DFT results

[r²SCAN+SOC] BiMg2VO6 (Cmcm), free holes: maximum PF/τ at 300 K = 12 ×10¹⁰ W/(m K² s), maximum PF/τ at 600 K = 21 ×10¹⁰ W/(m K² s), maximum PF/τ at 900 K = 29 ×10¹⁰ W/(m K² s)